First-principles data

According to DFT (r2SCAN), K2Os2O9 (P21) has a mean atomic volume of 15.8 Å³/atom.
According to r²SCAN+rVV10, CdSiP₂ (Pna2₁) has a mean atomic volume of 21.1 Å³/atom.